Simulation summary

barium silver antimonide Ba2AgSb2 (C2/m) by HSE06 → computed direct band gap 0.30 eV, computed Eg^SOC 0.23 eV, computed min. direct gap (incl. SOC) 0.29 eV
strontium platinum zinc germanide Sr2PtZn3Ge4 (P-4m2) by r2SCAN → shortest Zn–Ge distance 2.51 Å, shortest Pt–Ge distance 2.56 Å, shortest Sr–Zn distance 3.35 Å
AsGe3P2 (C2/m) by r2SCAN+rVV10 → number of electrons in occupied 4s states per Ge atom 1.3, centre of gravity of the occupied Ge 4s states with respect to the top of the valence band -9.69 eV, number of electrons in occupied 4p states per Ge atom 2.5, number of electrons in occupied 4s states per As atom 1.7, centre of gravity of the occupied As 4s states with respect to the top of the valence band -10.79 eV, number of electrons in occupied 4p states per As atom 3.4
Ta-Rh compound Ta5Rh (C2/m) by r2SCAN → ρλ product along the least favorable axis 14.4 ×10⁻¹⁶ Ω m²
Hf5GaSb3 (P63/mcm) by r2SCAN → hyperbolic window width 0.00 eV, average interband contribution to Im(ε) in the 800–2500 nm range 44
sodium yttrium scandium telluride Na4Y3ScTe8 (R-3m) by r2SCAN+rVV10 → centre of gravity of the occupied Te 5p states with respect to the top of the valence band -1.94 eV
Ba-Sr-Ca compound Ba6Sr5Ca (Immm) by r2SCAN → average volume per atom 60.6 A^3/atom
Ti-Co-Pt compound Ti2Co2Pt (P4/mbm) by r2SCAN (remark: metallic, and in good metals electrons carry most of the heat) → ratio of bulk modulus to shear modulus 2.31, longitudinal acoustic velocity 5.44 km s⁻¹, shear-wave speed cs 2.85 km s⁻¹, average sound speed v_avg 3.19 km s⁻¹, Debye temperature θD 399 K, minimum lattice thermal conductivity κ_min 1.1 W/m·K
V-Pd-Sn compound VPd15Sn4 (P4/mmm) by r2SCAN (remark: metallic, and in good metals electrons carry most of the heat) → ratio of bulk modulus to shear modulus 2.59, longitudinal acoustic velocity 4.78 km s⁻¹, shear-wave speed cs 2.41 km s⁻¹, average sound speed v_avg 2.71 km s⁻¹, Debye temperature θD 322 K, minimum lattice thermal conductivity κ_min 0.85 W/m·K
titanium iridium nitride Ti4IrN2 (Cmcm) by r2SCAN → Ti-3d N(EF) per eV per Ti atom 0.53, Ir-5d N(EF) per eV per Ir atom 0.30, N-2p N(EF) per eV per N atom 0.051
C20H26MnN4O12S2 (P-1) by r2SCAN+rVV10 → dE_g/dP -67.4 meV/GPa, computed derivative of the band gap with respect to ln V 1.63 eV, computed logarithmic volume derivative of the minimum direct bandgap 1.65 eV, relative change in magnetic moment per unit volumetric strain, (dM/M)/(dV/V) -0.01, inverse volume compressibility 24.1 GPa
CaAu8Sn2 (Immm) by r2SCAN → optical reflectivity R at 450 nm 65 %, optical reflectivity R at 550 nm 71 %, optical reflectivity R at 633 nm 72 %, optical reflectivity R at 650 nm 72 %